r2SCAN+rVV10 gives Er2NBr2 (No. 164) (remark: 4f moments left out) a net magnetization of 0.00 μ_B/atom.
r2SCAN+rVV10 gives ordered Hf0.25Zr0.75O2 (No. 2) a net magnetization of 0.00 μ_B/atom.
DFT-r2SCAN predicts that CsK2Cu3As2 (R-3m) has a net magnetization of 0.00 μ_B/atom.
DFT-r2SCAN predicts that SrO (P63/mmc) has a net magnetization of 0.00 μ_B/atom.
r2SCANh predicts that PbZn11Mo12O48 (No. 5) has a net magnetization of 0.00 μ_B/atom.
DFT-r2SCAN gives Nb15CoB16 (Cmm2) a net magnetization of 0.00 μ_B/atom.
DFT-r2SCAN predicts that Y10C3Sb4 (I4/mmm) has a net magnetization of 0.00 μ_B/atom.
DFT-r2SCAN predicts that Cu5In (No. 189) has a net magnetization of 0.00 μ_B/atom.